DFT results

Q: What does PBE give for Na3ScF2Cl4 (I4/mmm)?
A: The calculated band gap is 4.2 eV.

Q: What does SevenNet-0 (machine-learned potential) give for RuIrPtNi (Pmmm)?
A: The bulk modulus is 282 GPa.